First-principles data

Formula	Symmetry	Case	Functional	Remark	Result
polar Pca2₁ phase of Hf₀.₅Zr₀.₅O₂ with 6.25 cat.% La and compensating vacancies on 1.56% of O sites	-	(111) film, 0% biaxial strain, Hf₁₅Zr₁₅La₂O₆₃ SQS cell, single domain, axis 1 = long axis, axis 3 ∥ P (fluorite reference)	GGA-PBEsol	not checked against measurements	e33 -1.40 C/m2; e31 -1.48 C/m2; e32 -1.59 C/m2; e15 -0.28 C/m2; e24 0.67 C/m2
H-terminated Si(001)-(2×1)	-	reaction SnCl2(g) + H* → SnHCl2* (insertion in a surface bond) at a surface Si atom, periodic cell with a 2.36 nm² cross section	transition-state theory on rev-vdW-DF2//r2SCAN+rVV10	not checked against measurements	base-10 log of the elementary-step rate constant, in s⁻¹, from the adsorbed initial state at 800 °C 6.0; base-10 log of the elementary-step rate constant, in s⁻¹, from the adsorbed initial state at 1000 °C 7.1
TiN(100) (clean surface)	-	reaction [C4H9O3P]H* + MoCl5 → [C4H9O3P]MoCl4* + HCl at a full inhibitor layer of butylphosphonic acid (bound by BuPO3H2 → PC4H10O3* + ½ H2; 5.6 per nm²), less one molecule per cell,, 1.78 nm² supercell, gas pressure 10 Pa	transition-state theory on rev-vdW-DF2//r2SCAN+rVV10	not checked against measurements; an unconfirmed saddle; each molecule is taken to wait as the bound ion; other bonds change too; with estimated vibrations	common logarithm of the rate coefficient for the reverse process (per second) at 400 °C 11.9
clean Cu(100)	-	reaction Hf(NEtMe)4 → Hf(NEtMe)3* + NEtMe* (Hf(NEtMe)4 = tetrakis(ethylmethylamido)hafnium), 1.01 nm² supercell, gas pressure 10 Pa	transition-state theory on rev-vdW-DF2//r2SCAN+rVV10	this method missed its lab check on sticking probabilities; crowded by its periodic images	Arrhenius activation energy of the surface reaction starting from the adsorbed state at 250 °C 0.52 eV; log k (base 10, k in s⁻¹) for the surface reaction from the adsorbed state at 250 °C 7.4; common logarithm of the rate coefficient for the reverse process (per second) at 250 °C 3.9; log10(r_fwd / s⁻¹) per site at 250 °C, reverse reaction neglected 3.1
gas-phase dissociative ionization e⁻ + Rh(thd)(CO)2 → Rh(CO)2⁺ + thd + 2 e⁻	-	thd: 2,2,6,6-tetramethyl-3,5-heptanedionato	r2SCAN-D4//ωB97X-D3(BJ)	not checked against measurements; a ground state's spin is unsure	0 K thermochemical threshold energy 12.33 eV
(0001)-oriented α-Al₂O₃ with its surface hydroxylated to 15.3 bridging OH per nm²	-	surface O atom (bonded to 2 Al, and to Al of the adsorbate; accepting an H bond from O; 0.1 Å above the adsorbate-free surface's top heavy atom) beside the adsorbed product of the step O-SiMe3* + Al2Me6 → O-Al2Me5* + SiMe4 (earlier: SiMe3(NMe2) binds at O-H and loses NMe2 as HNMe2), surface coverage 0.73 nm⁻²	HSE06 ΔSCF on r2SCAN+rVV10 geometries	its lab check passed, but had no case like this; the product may have lower forms	BE(O 1s) relative to E_vac of the surface prior to adsorption (single-line experimental calibration) 534.03 eV; O 1s chemical shift referenced to the substrate's own O 1s line -0.13 eV
ZrO₂ in the monoclinic P21/c phase, Nb substituting on 6.25% of cation sites and N on 3.12% of anion sites	-	zero external stress, random alloy modelled by one Zr₃₀Nb₂O₆₂N₂ SQS	r2SCAN+rVV10	not checked against measurements	isotropic aggregate bulk modulus, (KV + KR)/2 180 GPa; shear modulus (Voigt–Reuss–Hill average) 93 GPa
bare CoSi2(111), ending in a Si-Co-Si trilayer	-	adsorbed atomic H, coverage 0.91 per nm²	r2SCAN on r2SCAN+rVV10 geometries	-	electron work function (EWF) with adsorbate 5.23 eV
an isolated pair of neutral Sc and Xe atoms	-	lowest electronic state found, head-on collision, by centre-of-mass energy	scalar-relativistic Hartree-Fock	not checked against measurements	closest-approach distance at 1 eV 2.845 Å; closest-approach distance at 3 eV 2.357 Å; closest-approach distance at 10 eV 1.932 Å; closest-approach distance at 30 eV 1.571 Å; closest-approach distance at 100 eV 1.189 Å; closest-approach distance at 300 eV 0.889 Å
monoclinic hafnium dioxide	-	Sn-on-Hf substitution, total magnetic moment 1 μB for q = -1 and 0 μB for q = -2	HSE06 hybrid DFT	one charge is never the lowest (negative U); the host also self-traps holes; such barriers missed their lab check, and real ones can be far lower	Marcus barrier height for hole trapping at the defect with charge -2 2.23 eV
gas-phase reaction Ir(MeCp)(chd) + H2 → IrH(chd) + MeCpH	-	chd: 1,3-cyclohexadiene	ωB97M(2)//PBE0-D3(BJ)	not checked against measurements	reaction enthalpy at 298 K 277.5 kJ/mol
silicon nitride	P6₃/m	β-Si₃N₄ prototype, balanced biaxial tensile strain in (112̄0), Poisson relaxation allowed along the normal	GGA-PBEsol	past the peak, where the crystal may have given way; past the first instability in r2SCAN	mean in-plane Cauchy stress at a biaxial strain of 16.5% 43.3 GPa